HSE06 predicts that W6OsPt (Pm-3) has a theoretical band gap of 0.0 eV.
r²SCAN, from the optical spectrum gives CaCdCu₂₀Mg₃Zn₁₅ (R3m) (wavelength: 633, thickness: 10) a plasma energy of the free electrons of 6.02 eV.
r²SCAN, from the optical spectrum predicts that the Ta-Co-Zn compound TaCoZn₂ (Fm-3m) has a plasma energy of the free electrons of 3.10 eV.
r2SCAN predicts that ordered Th₂Ge₀.₅Si₀.₅ (I422) has a shear modulus of 44 GPa and a Young's modulus of 111 GPa.